Crystal	Symmetry	Functional	Volumetric mass density [g/cc]	Mean nearest-neighbour distance [Å]	Unit-cell edge length a [Å]	Lattice constant c [Å]	Mean distance between the vanadium site and the 6 closest atoms [Å]	experiment
VS (vanadium monosulfide)	P-6m2	r2SCAN	5.248	2.377	3.143	3.071	2.377	VS (hexagonal, P63/mmc): density = 4.89 g/cm³ (theoretical density)